compound	symmetry	case	functional	average distance between the defect C atom and 3 neighboring N atoms [Å]
β-Si3N4	P63/m	C on Si's site next to a vacancy of N, charge +3, Cs symmetry	PBEsol at r2SCAN's lattice	1.390